compound & system & theory & remark & T$_{max}$ of the ALD window (temperature scan from 50 to 400 °C) [°C] \\
\hline
thermal ALD of Ir on Ir(111) from IrH(CO)4, then O2, then H2 & doses: 10 Pa for 2 s then 100 Pa for 10 s then 100 Pa for 10 s, with 5 s purges & a mean-field microkinetic model on r²SCAN+rVV10//rev-vdW-DF2 (worse than guessing on published processes) & this model missed its lab check; the model has no sink for the precursor's carbon, so any that stays limits growth; no sign that the precursor is stable & 100 \\
thermal ALD of Ru on Ru(0001) from RuF5, then CH3OH & doses: 10 Pa for 2 s then 100 Pa for 10 s, with 5 s purges & a mean-field microkinetic model on r²SCAN+rVV10//rev-vdW-DF2 (worse than guessing on published processes) & this model missed its lab check; near this end, may be a numerical spike; near this end, the outcome rests on a by-product's vapour pressure, which is very unsure; near this end, a gap in growth may be false, as a full layer can jam in the model & 200 \\
thermal (plasma-free) ALD of Rh on Rh(111), Rh(CH$_{2}$CHCH$_{2}$)(CO)$_{2}$ + H$_{2}$ chemistry & doses: 10 Pa for 2 s then 100 Pa for 10 s, with 5 s purges & a mean-field microkinetic model on optB88-vdW//rev-vdW-DF2 (worse than guessing on published processes) & this model missed its lab check; the model has no sink for the precursor's carbon, so any that stays limits growth; no sign that the precursor is stable; the window has gaps & 225 \\
thermal ALD of Mo on Mo(110) from MoH2(EtCp)2, then O2, then H2 & doses: 10 Pa for 2 s then 100 Pa for 10 s then 100 Pa for 10 s, with 5 s purges & a mean-field microkinetic model on r²SCAN+rVV10//rev-vdW-DF2 (worse than guessing on published processes) & this model missed its lab check; the precursor already loosens a ligand as it lands; the model has no sink for the precursor's carbon, so any that stays limits growth; no sign that the precursor is stable; saturation is unsure, as dense layers rebuild the surface & 275 \\
thermal ALD of RhSi on Si-terminated MnP-type RhSi(011) (axes b < a < c) from [RhCl(CO)2]2, then SiH4 & doses: 10 Pa for 2 s then 100 Pa for 10 s, with 5 s purges & a mean-field microkinetic model on rev-vdW-DF2 (worse than guessing on published processes) & this model missed its lab check; growth from the precursor alone may be false; the model has no sink for the precursor's carbon, so any that stays limits growth; no sign that the precursor is stable; some by-products' volatility is assumed; saturation is unsure, as dense layers rebuild the surface; a dose's limit may be the assumed depth at some temperatures & 350 \\